YSc2Zn (space group P4/mmm, no. 123), neutral yttrium on the zinc site (YZn), 32-atom supercell by DFT-HSE06 -> electronic DOS in a window of about ±0.4 eV centered on the Fermi energy 0.856 states/eV per atom
YTaN2O(010) (space group Pmc2_1, no. 26), 18.4 Å thin film by HISS+SOC (remark: doubtful: it includes the strain energy of another functional's geometry) -> specific surface energy 0.99 J/m²
NbPt3 (space group P2_1/m, no. 11), cadmium substitutional on niobium (CdNb) (site 2 of 2), 1 out of 8 by DFT-r2SCAN -> electronic DOS in a window of about ±0.4 eV centered on the Fermi energy 0.536 states/eV per atom
Y5ScPt6 (space group C2/m, no. 12), neutral platinum monovacancy (VPt) (next to 6 Pt, 1 Sc and 7 Y), 24-atom supercell by HISS -> electronic DOS in a window of about ±0.4 eV centered on the Fermi energy 0.455 states/eV per atom